PET-OMat-S (machine-learned potential) predicts that monoclinic Rh2Cu5 (C2/c, No. 15) has a mean atomic volume of 12.6 Å3/atom.

r2SCAN+D3(BJ)-ATM predicts that an Au-for-In substitution in CuAu-ordered copper indium disulfide (P-4m2, No. 115) (1 in 8) (remark: doubtful: it includes the strain energy of another functional's geometry) has a ΔE_sub of 2.38 eV.

As measured, undoped LiNbO3 (trigonal, R3c) has a band gap of 4.0 eV. HSE gives a Si-for-Li substitution in ferroelectric LN (R3c, No. 161) (25% Si) a computed maximum gap around the Fermi energy of 3.337 eV, a computed gap between the highest occupied and lowest unoccupied levels of 0.894 eV, a net magnetic moment of the simulation cell (spin only) of 3 Bohr magnetons and a largest single-site spin moment (m_max) of 1.099 Bohr magnetons.

DFT-LDA gives a neutral Nb-on-Te antisite in Nb2Te (P4/nmm) (24-atom cell, Te-rich) (remark: doubtful: it includes the strain energy of another functional's geometry) an E_f of 3.09 eV.

r2SCAN+SOC gives trigonal ZrNb3CN3(11-20) (P3m1, No. 156) (4.6 Å film) an electron work function of 3.87 eV.

MACE-MPA-0 (machine-learned potential) gives rhombohedral Ba2PtPdGa6(11-20) (R-3m, No. 166) (9.8 Å film) (remark: doubtful: the cell's symmetry or starting geometry may have kept it from a lower structure) a surface energy per unit area of 0.62 J m⁻².

r2SCAN+D3(BJ) predicts that triclinic Ti2Pt2S6TeSe (P1, No. 1) (remark: doubtful: the gap is so narrow that the bands may be inverted) has an electron effective mass of 0.43 m₀.

GGA-PBEsol gives orthorhombic Mg3Au2Zn2 (Cmmm, No. 65) (remark: doubtful) a density of states within about 0.4 eV of the Fermi energy of 0.267 states/eV per atom.

r²SCAN predicts that La substituting for Y in YTaN2 (Pnma) (1 in 8) has a density of states within about 0.4 eV of the Fermi energy of 0.204 states/eV per atom.

GGA-PBEsol gives CoCuSn2 (P-3m1) an E_f of -0.08 eV/atom.

GGA-PBEsol gives monoclinic La3CuO6(110) (P2/m, No. 10) (12.6 Å film) a computed smallest direct gap of 0.690 eV.

DFT-LDA predicts that a (100) film of KAgF5 (about 13 Å thick (on the ordered crystal's own axes), with Cl for the outermost F) has an electron work function of 8.26 eV.

r²SCAN gives a neutral Mn-on-Sc antisite in cubic Sc2MnS4 (Fd-3m, No. 227) (28-atom cell, from the pure elements) (remark: not the ground state) an E_f of 3.70 eV.

HSEsol predicts that monoclinic K2BeO2(010) (P2_1/c, No. 14) (8.6 Å film) has a computed energy band gap of 3.17 eV.

vdW-DF2 predicts that tetragonal AgCu9(110) (P4/mmm, No. 123) (7.3 Å film) (remark: doubtful: it includes the strain energy of another functional's geometry) has a surface energy per unit area of 0.78 J m⁻².

PET-OMAD-S (machine-learned potential) gives As substituting for Te in Mg2SeTe (P4/mmm) (1 in 8) a ΔE_sub of 1.07 eV.